Computed values

We ran DFT-PBE on Li2SbOF5 (P31) (-0.8% isotropic strain within the (0001) plane) and found that its a-axis length is 5.051 Å, its c is 13.91 Å, its crystal density is 3.998 g cm⁻³, its mean nearest-neighbour distance is 1.933 Å, its shortest O–neighbor distance in the first coordination shell is 1.852 Å and its first-shell O bond distance (max.) is 1.903 Å.
We ran PBE+D3(BJ) on NbPtSe2Te2 (P2/m) (1 GPa) and found that its first-shell Te bond distance (max.) is 2.763 Å and its relative volume change is -2.280 %.